We ran PBEsol on r²SCAN geometries on an Pd atom occupying an Ti site in amorphous Ti42C17N41 (sample mean, one value per site) (remark: not checked against measurements; a learned potential made the glass; some hops end in hardly any well; some hops differ from the host atom's; sites were chosen for an easy hop of the host's atom) and found that its vacancy-assisted diffusion activation energy measured from the Ti self-diffusion value (difference of migration barriers, less the binding to the vacancy) is -0.82 eV.
When an W atom occupying an Ti site in amorphous Ti42Si8N50 (sample mean, one value per site) is calculated with PBEsol on r²SCAN geometries (remark: not checked against measurements; a learned potential made the glass; other atoms move most in some hops; sites were chosen for an easy hop of the host's atom), the vacancy-assisted diffusion activation energy measured from the Ti self-diffusion value (difference of migration barriers, less the binding to the vacancy) is 0.60 eV.
We ran r2SCAN on Au on Ti's site in amorphous Ti42C17N41 (mean over sites) (remark: not checked against measurements; a learned potential made the glass; some hops differ from the host atom's; some hops don't start from their lowest state; only 2 sites gave a value; sites were chosen for an easy hop of the host's atom) and found that its vacancy-assisted diffusion activation energy measured from the Ti self-diffusion value (difference of migration barriers, less the binding to the vacancy) is -1.62 eV.